DFT results

a free-standing (011) film of 8 cation layers cut from polar orthorhombic (Pca21) HfO2, polar axis c, with 4 H2O taken up on each face and 1 × (H⁺ taken off on the positive face and H⁺ added on the negative face) per 37 Å² cell by r²SCAN+rVV10 (remark: not checked against measurements) -> surface stress in the in-plane direction orthogonal to the 5.22 Å edge of the surface cell (positive values tensile) 0.91 N/m, absolute in-plane shear surface stress parallel to the 5.22 Å cell edge 0.14 N/m